{"formula": "SmOI (samarium oxide iodide)", "sg": "P4/nmm", "xc": "DFT-r2SCAN", "formation energy [eV per atom]": -3.0}
{"formula": "SiO2 (silicon dioxide)", "sg": "P-62c", "xc": "DFT-r2SCAN", "formation energy [eV per atom]": -3.0, "expt.": "SiO2 (alpha quartz, P3121): formation enthalpy -910.94 kJ/mol"}
{"formula": "YPt3Be2", "sg": "P6/mmm", "xc": "DFT-r2SCAN", "formation energy [eV per atom]": -1.1}
{"formula": "Th2Co2In", "sg": "P4/mbm", "xc": "DFT-r2SCAN", "formation energy [eV per atom]": -0.2}
{"formula": "Ni3CoO6", "sg": "P-1", "xc": "DFT-r2SCAN", "formation energy [eV per atom]": -1.1}
{"formula": "AuScW2O8", "sg": "C2/c", "xc": "DFT-r2SCAN", "formation energy [eV per atom]": -2.3}
{"formula": "Sc10Ru2Sn5", "sg": "Cm", "xc": "DFT-r2SCAN", "formation energy [eV per atom]": -0.6}
{"formula": "CaLaAgHgO4", "sg": "P2/c", "xc": "DFT-r2SCAN", "formation energy [eV per atom]": -2.1}